First-principles data

| compound | symmetry | system | functional | remark | effective mass of electrons [m0] | experiment |
|---|---|---|---|---|---|---|
| M'-type TaLuO4 | - | (001)-plane biaxial strain: +2% | DFT (PBEsol) | - | 2.03 | - |
| SnSi7C8 | R3m | uniaxial strain ε = -1% along [11-20] | DFT (PBE) | doubtful: the gap is so narrow that the bands may be inverted | 0.44 | - |
| Al8P7As | R3m | +0.75% biaxial strain in the (0001) plane | DFT (PBE) | - | 0.34 | - |
| alpha-Si3N4 | - | (0001)-plane biaxial strain: -1% | DFT (PBE) | - | 0.71 | Si3N4 (amorphous): electron mass 0.5 m_e (film, approximate value) |